{"formula": "MgZnSiO4", "sg": "C2/m", "case": "under uniaxial strain of -3% in the [010] direction", "xc": "GLLB-SC", "average electron effective mass [mₑ]": 0.43}
{"formula": "KMgHBr2", "sg": "Pmmm", "xc": "PBEsol", "average electron effective mass [mₑ]": 0.37}